Simulation summary

crystal  space group  system  theory  remark  result
4H-SiC  P6_3mc, No. 186  Ti–vacancy defect pair (TiSi–VSi), on a hexagonal Si lattice site and a quasi-cubic Si lattice site, respectively, total spin moment 3 μB in the -1 charge state and 2 μB in the -2 charge state  r²SCAN  the same atoms are lower as another defect; the spin is unsure; such energies were too low in their lab check  vertical transition energy for radiative electron capture, initial charge state -1 0.59 eV; vertical optical transition energy for electron ionization at q = -2 1.13 eV; vertical luminescence energy for valence-band hole capture, initial defect charge -2 1.47 eV; Franck-Condon photoionization energy for hole release from charge -1 2.02 eV
monoclinic ZrO2  P2_1/c, No. 14  substitutional Mn on the Zr site (MnZr), N↑ − N↓ equivalent to 4 μB at q = +1 and 3 μB at q = 0  HSE  the spin is unsure; such energies were too low in their lab check  vertical transition energy for radiative electron capture, initial charge state +1 3.46 eV
α-quartz SiO2  P3221  Mg on Si's site next to P on Si's site, net spin 1 μB at charge +2 and 0 μB at charge +1  HISS  it has rearranged away from the named sites; such values missed their lab check  vertical transition energy for radiative electron capture, initial charge state +2 5.91 eV; Franck-Condon photoionization energy for hole release from charge +2 3.06 eV
ordered Hf0.5Zr0.5O2  Pc, No. 7  substitutional S on the O site (SO), O position, neighbour shell 2 Hf + 1 Zr averaging 2.11 Å, spin moment 1 μB at q = +1, 0 μB at q = 0  HISS  one charge is never the lowest (negative U); such values missed their lab check  vertical transition energy for radiative electron capture, initial charge state +1 3.39 eV; vertical optical transition energy for electron ionization at q = 0 5.47 eV
diamond-cubic Ge  -  C–N defect pair (CGe–NGe), net magnetization 0 μB (q = -1), 1 μB (q = -2), metastable geometry for q = -1  r²SCAN  it has rearranged away from the named sites; one charge is never the lowest (negative U); depends on the cell's size; such energies were too low in their lab check  vertical transition energy for radiative electron capture, initial charge state -1 0.15 eV; vertical optical transition energy for electron ionization at q = -2 0.20 eV; vertical luminescence energy for valence-band hole capture, initial defect charge -2 0.24 eV; Franck-Condon photoionization energy for hole release from charge -1 0.30 eV
α-Al2O3  -  substitutional Pt on the Al site (PtAl), N↑ − N↓ equivalent to 1 μB at q = 0 and 2 μB at q = -1  HISS  such values missed their lab check  vertical transition energy for radiative electron capture, initial charge state 0 2.27 eV; vertical optical transition energy for electron ionization at q = -1 5.89 eV; vertical luminescence energy for valence-band hole capture, initial defect charge -1 3.55 eV; Franck-Condon photoionization energy for hole release from charge 0 7.17 eV
monoclinic HfO2  -  C–La defect pair (CO–LaHf), O site, CN = 4 (Hf), d_avg = 2.20 Å, M = 1 μB (q = -2), 0 μB (q = -3), metastable at q = -3  DD-r2SCAN  the pair isn't bound at some charges; such values missed their lab check  vertical transition energy for radiative electron capture, initial charge state -2 1.11 eV; vertical optical transition energy for electron ionization at q = -3 3.06 eV
alpha-GaN  -  P–vacancy defect pair (PN–VN), N↑ − N↓ equivalent to 0 μB at q = +3 and 1 μB at q = +2  DD-r2SCAN  one charge is never the lowest (negative U); such values missed their lab check  vertical transition energy for radiative electron capture, initial charge state +3 2.04 eV; Franck-Condon photoionization energy for hole release from charge +3 1.65 eV
bixbyite In2O3  Ia-3  Ti on In's site next to a vacancy of O, on the In site with 6 O neighbours at a mean 2.19 Å, net spin 1 μB at charge +2 and 0 μB at charge +1, in a metastable form at charge +1  DD-r2SCAN  a lower state was found; one charge is never the lowest (negative U); the pair isn't bound at some charges; the host also self-traps holes; such values missed their lab check  vertical luminescence energy for valence-band hole capture, initial defect charge +1 2.38 eV
zinc blende GaAs  F-43m, No. 216  vacancy–H defect pair (V_Ga–H_i), N↑ − N↓ equivalent to 1 μB at q = -1 and 0 μB at q = -2  r²SCAN  such energies were too low in their lab check  vertical transition energy for radiative electron capture, initial charge state -1 0.52 eV; vertical optical transition energy for electron ionization at q = -2 0.69 eV; vertical luminescence energy for valence-band hole capture, initial defect charge -2 0.26 eV; Franck-Condon photoionization energy for hole release from charge -1 0.44 eV
wurtzite AlN  -  Ga–vacancy defect pair (GaAl–VN), net magnetization 1 μB (q = 0), 0 μB (q = -1), metastable geometry for q = 0  HISS  such values missed their lab check  vertical transition energy for radiative electron capture, initial charge state 0 0.69 eV; vertical optical transition energy for electron ionization at q = -1 2.40 eV; vertical luminescence energy for valence-band hole capture, initial defect charge -1 4.22 eV; Franck-Condon photoionization energy for hole release from charge 0 5.93 eV
β-Si3N4  P63/m  C on Si's site next to Ti on Si's site, net spin 0 μB at charge -2 and 1 μB at charge -3, in a metastable form at charge -3  HISS  the spin is unsure; such values missed their lab check  vertical transition energy for radiative electron capture, initial charge state -2 0.55 eV; vertical optical transition energy for electron ionization at q = -3 2.09 eV; vertical luminescence energy for valence-band hole capture, initial defect charge -3 4.53 eV; Franck-Condon photoionization energy for hole release from charge -2 6.08 eV